First-principles data

crystal  symmetry  functional  average interband ε₂ between 800 and 2500 nm
tetragonal Ag1 Ni2 Pt3  P4/mmm  r2SCAN meta-GGA  50